{"compound": "orthorhombic Ir₂AgPt₃Ni₂Al₈", "space_group": "Amm2", "method": "vdW-DF2", "remark": "doubtful: it includes the strain energy of another functional's geometry", "ΔH_mix relative to IrPt₂NiAl₄ (I4mm) and IrAg₂NiAl₄ (I4mm) [meV per atom]": 14.16}